Calculated properties

ωB97X-D3(BJ) run on gaseous SbCl2(OtBu), name: (tert-butoxo)dichloroantimony finished: distance from the antimony centre to a ligand chlorine atom = 2.342 Å, Sb–O distance = 1.907 Å, ∠Cl–Sb–Cl = 96 °, narrowest Cl–Sb–O angle = 101 °, maximum Cl-Sb-O angle = 102 °